formula & method & result & measured \\
\hline
rutile hafnium dioxide & DFT-PBE & a-axis length 4.860 angstrom; cell length c 3.224 angstrom; ρ$_{calc}$ 9.181 g/cm³; avg. NN distance r$_{NN}$ 2.095 angstrom; separation of the closest pair of atoms 2.095 angstrom & HfO2 (phase not stated): density 10 g/cm³ \\
R8 tin & DFT-PBEsol & a-axis length 11.28 angstrom; cell length c 6.582 angstrom; ρ$_{calc}$ 6.524 g/cm³; avg. NN distance r$_{NN}$ 2.848 angstrom; smallest separation between two non-hydrogen atoms 2.848 angstrom & Sn (β (white, body-centred tetragonal), I41/amd): density 7.29 g/cm³ \\